Simulation summary

Br6 Ge1 Hf1 [R3, no. 146] was studied in Meep, on r²SCAN with the gap of HSE06, where its wire-grid extinction ratio at 193 nm equals 30.8 dB and its wire-grid transmittance at 193 nm equals 28 %.

Within Meep, on r²SCAN, C3 La3 Mo1 [P6<sub>3</sub>/m, no. 176] is found to have a wire-grid extinction ratio at 193 nm of 22.5 dB and a wire-grid transmittance at 193 nm of 27 %.

Mg3InN [Pm-3m] was studied in Meep, on r²SCAN, where its wire-grid extinction ratio at 193 nm equals 8.6 dB and its wire-grid transmittance at 193 nm equals 26 %.

Within Meep, on r²SCAN+U with the gap of HSE06, Cu2 O12 Ta2 Ti2 Zn1 [Pnnn, no. 48] is found to have a wire-grid extinction ratio at 193 nm of 55.6 dB and a wire-grid transmittance at 193 nm of 28 %.

Within Meep, on r²SCAN+D4, Hf5 N4 [P-3m1, no. 164] is found to have a wire-grid extinction ratio at 193 nm of 34.4 dB and a wire-grid transmittance at 193 nm of 26 %.

Cs2SnI6 [Fm-3m] (gap: G0W0, wavelength: 193, period: 100, width: 30, height: 150) was studied in Meep, on r²SCAN with the gap of G0W0@r²SCAN, where its wire-grid extinction ratio at 193 nm equals 18.2 dB and its wire-grid transmittance at 193 nm equals 39 %.

Within Meep, on r²SCAN, CoRuSi2 [P21] (gap: own, wavelength: 193, period: 100, width: 30, height: 150) is found to have a wire-grid extinction ratio at 193 nm of 28.8 dB and a wire-grid transmittance at 193 nm of 30 %.

Ga1 K1 S2 [C2/c, no. 15] was studied in Meep, on r²SCAN with the gap of HSE06, where its wire-grid extinction ratio at 193 nm equals 38.0 dB and its wire-grid transmittance at 193 nm equals 21 %.

S2 Si1 [I-42d, no. 122] was studied in Meep, on r²SCAN with the gap of HSE06, where its wire-grid extinction ratio at 193 nm equals 22.3 dB and its wire-grid transmittance at 193 nm equals 34 %.

Within Meep, on r²SCAN with the gap of HSE06, Dy1 N2 O1 Ta1 [Pna2<sub>1</sub>, no. 33] is found to have a wire-grid extinction ratio at 193 nm of 34.5 dB and a wire-grid transmittance at 193 nm of 25 %.

Within Meep, on r²SCAN+D4, C3 Cl2 Hf2 Zr2 [R-3m, no. 166] is found to have a wire-grid extinction ratio at 193 nm of 38.1 dB and a wire-grid transmittance at 193 nm of 27 %.

Cd6 Nd2 Se9 [P-31m, no. 162] was studied in Meep, on r²SCAN with the gap of HSE06, where its wire-grid extinction ratio at 193 nm equals 31.2 dB and its wire-grid transmittance at 193 nm equals 27 %.

Within Meep, on r²SCAN with the gap of G0W0@r²SCAN, Mg5 N8 Ta2 Zr1 [P-1, no. 2] (gap: G0W0, wavelength: 193, period: 100, width: 30, height: 150) is found to have a wire-grid extinction ratio at 193 nm of 42.1 dB and a wire-grid transmittance at 193 nm of 27 %.

Ag1 Ba1 Bi1 Se3 [P2<sub>1</sub>/m, no. 11] was studied in Meep, on r²SCAN+rVV10 with the gap of HSE06, where its wire-grid extinction ratio at 193 nm equals 15.3 dB and its wire-grid transmittance at 193 nm equals 26 %.

Al2 C2 Ca1 [P6<sub>3</sub>/mmc, no. 194] was studied in Meep, on r²SCAN with the gap of HSE06, where its wire-grid extinction ratio at 193 nm equals 32.5 dB and its wire-grid transmittance at 193 nm equals 22 %.

Within Meep, on r²SCAN+U with the gap of HSE06, Na1 Nb1 O6 Sb2 [Pa-3, no. 205] (gap: HSE06, wavelength: 193, period: 100, width: 30, height: 150) is found to have a wire-grid extinction ratio at 193 nm of 35.6 dB and a wire-grid transmittance at 193 nm of 29 %.

Ba1 La1 N1 O5 Ti2 [Pmc2<sub>1</sub>, no. 26] was studied in Meep, on r²SCAN with the gap of HSE06, where its wire-grid extinction ratio at 193 nm equals 33.3 dB and its wire-grid transmittance at 193 nm equals 28 %.

Within an index that was given by hand, Mn1 Ni2 S3 [P6<sub>3</sub>/mmc, no. 194] (gap: HSE06, wavelength: 193, period: 100, width: 30, height: 150) (remark: with an index that was given by hand) is found to have a wire-grid extinction ratio at 193 nm of 48.3 dB, a wire-grid transmittance at 193 nm of 27 %, a film's refractive index n at 193 nm of 2.23 and a film's extinction coefficient k at 193 nm of 1.21.

Within Meep, on r²SCAN with the gap of HSE06, La3 Mg2 O14 Sb3 [R-3m, no. 166] is found to have a wire-grid extinction ratio at 193 nm of 10.6 dB and a wire-grid transmittance at 193 nm of 52 %.

Ga3 La2 O10 Pd11 Th4 [Cmcm, no. 63] (gap: HSE06, wavelength: 193, period: 100, width: 30, height: 150) was studied in Meep, on r²SCAN, where its wire-grid extinction ratio at 193 nm equals 42.8 dB and its wire-grid transmittance at 193 nm equals 29 %.

Within Meep, on r²SCAN+rVV10 with the gap of HSE06, Ca1 O16 Sb8 Zn3 [P2, no. 3] is found to have a wire-grid extinction ratio at 193 nm of 30.4 dB and a wire-grid transmittance at 193 nm of 29 %.

Within Meep, on r²SCAN+rVV10 with the gap of HSE06, Rb2In2TeS3 [C2/c] is found to have a wire-grid extinction ratio at 193 nm of 35.4 dB and a wire-grid transmittance at 193 nm of 26 %.

Within Meep, on r²SCAN with the gap of HSE06, O12 Sc1 Y7 [C2/c, no. 15] is found to have a wire-grid extinction ratio at 193 nm of 7.5 dB and a wire-grid transmittance at 193 nm of 54 %.

Within Meep, on r²SCAN, Au3 Ba3 Mg1 [C2/m, no. 12] is found to have a wire-grid extinction ratio at 193 nm of 5.5 dB and a wire-grid transmittance at 193 nm of 19 %.